First-principles data

substitutional N at the O site in a-InGaZnO with In:Ga:Zn = 4:2:3, in the 0 charge state, where nitrogen bonds to zinc at 1.90 Å and to indium atoms at 2.09 and 2.22 Å
functional: r2SCAN
remark: a learned potential made the glass
Bader charge of that N: -1.13 e

N_O in amorphous Ga-Zn oxide (Ga:Zn = 1:5), in the 0 charge state, where nitrogen bonds to gallium at 1.86 Å and to zinc atoms at 1.92 and 1.97 Å
functional: r2SCAN
remark: a learned potential made the glass
Bader charge of that N: -1.16 e

N occupying the oxygen site in a-InGaZnO4, defect charge state 0, first coordination shell of N: 2 Ga at 1.87 and 1.89 Å, 1 Zn at 1.93 Å
functional: r2SCAN
remark: a learned potential made the glass
Bader charge of that N: -1.16 e

substitutional N at the O site in a-InGaZnO with In:Ga:Zn = 10:1:1, defect charge state 0, first coordination shell of N: 2 Ga at 1.89 and 1.89 Å, 1 Zn at 1.91 Å
functional: r2SCAN
remark: a learned potential made the glass
Bader charge of that N: -1.17 e

N occupying the oxygen site in a-Ga2O3, charge state 0, N–Ga bond lengths 1.89, 1.89 and 1.99 Å
functional: r2SCAN
remark: a learned potential made the glass
Bader charge of that N: -1.16 e

N_O in amorphous Ga-Zn oxide (Ga:Zn = 1:1), defect charge state 0, first coordination shell of N: 2 Ga at 1.88 and 1.90 Å, 1 Zn at 1.96 Å
functional: r2SCAN
remark: a learned potential made the glass
Bader charge of that N: -1.15 e

substitutional N at the O site in a-InGaZnO with In:Ga:Zn = 5:1:3, charge 0, with N bonded to Zn at 1.92 Å, Zn at 1.95 Å, In at 2.15 Å, In at 2.18 Å
functional: r2SCAN
remark: a learned potential made the glass
Bader charge of that N: -1.33 e

substitutional N at the O site in a-InGaZnO with In:Ga:Zn = 1:2:1, charge 0, with N bonded to Zn at 2.00 Å, Ga at 2.13 Å, In at 2.22 Å, In at 2.27 Å
functional: r2SCAN
remark: a learned potential made the glass
Bader charge of that N: -1.19 e